| formula | system | method | result |
|---|---|---|---|
| α-cristobalite SiO2(101) with 4.9 single silanols per nm² | reaction O-H* + TiF4 → O-TiF3* + HF (first ligand exchange), 1.63 nm² cell | r2SCAN+rVV10 | ε<sub>HOMO</sub> of the product slab relative to the vacuum level after removal of any volatile product -8.41 eV; slab LUMO energy relative to vacuum after the reaction step (any gaseous product removed) -3.96 eV; outward dipole of the supercell after the reaction and removal of any gaseous by-product, minus that of the pre-reaction surface -0.20 e Å |
| gaseous ZrO(OH)2 | name: dihydroxooxozirconium | ωB97M-V//ωB97X-D3(BJ) | proportion of Zr 5s character in the extra electron's orbital in the optimised anion structure 46 %; proportion of Zr 4d character in the extra electron's orbital in the optimised anion structure 31 %; fraction of the relaxed anion's excess-electron orbital outside the occupied free-atom shells 20 %; RMS radius of the excess-electron orbital in the relaxed anion 2.2 angstrom |